Computed values

At the G0W0@r²SCAN, before the exciton level, the calcium titanium oxide CaTi2O5 in Cmcm, #63 shows a calculated band gap by G0W0, before the exciton of 4.37 eV. At the G0W0@r²SCAN, before the exciton level, CdAlSbSe in R3m, #160 shows a calculated band gap by G0W0, before the exciton of 1.49 eV. According to G0W0@r²SCAN, before the exciton, Ga2Te3 (gallium sesquitelluride) in Cc, #9 has a calculated band gap by G0W0, before the exciton of 1.60 eV. At the G0W0@r²SCAN, before the exciton level, benitoite (BaTiSi3O9) shows a calculated band gap by G0W0, before the exciton of 6.21 eV. According to G0W0@r²SCAN, before the exciton, Zn(N3)2 (zinc diazide) in C2, #5 has a calculated band gap by G0W0, before the exciton of 6.70 eV. According to G0W0@r²SCAN, before the exciton, MgAl2GeN4 in Pmn21, #31 has a calculated band gap by G0W0, before the exciton of 5.48 eV. According to G0W0@r²SCAN, before the exciton, the yttrium zinc sulfide Y2ZnS4 in Pnma, #62 has a calculated band gap by G0W0, before the exciton of 3.98 eV. According to G0W0@r²SCAN, before the exciton, Mg2Ge3O8 in C2/m, #12 has a calculated band gap by G0W0, before the exciton of 6.40 eV. According to G0W0@r²SCAN, before the exciton, TlSbO3 in R-3, #148 has a calculated band gap by G0W0, before the exciton of 4.03 eV. At the G0W0@r²SCAN, before the exciton level, the rubidium thallium oxide RbTlO2 in R-3m, #166 shows a calculated band gap by G0W0, before the exciton of 2.14 eV.